Computed values

r2SCAN predicts that Pb_In in bixbyite In2O3 (C2-symmetric In site, charge +1) has a radial distance R of the 2 nearest O atoms from Pb of 2.14 Å, a Pb–O stretching force constant for the 2 nearest O neighbors of 8.1 eV/Å², a Pb–O distance (3rd to 4th nearest O atoms) of 2.21 Å, a Pb–O stretching force constant for the 3rd to 4th nearest O atoms of 5.3 eV/Å², a distance from Pb to each of its 5th through 6th closest O neighbors of 2.23 Å and a Pb–O stretching force constant for the 5th to 6th nearest O atoms of 4.8 eV/Å².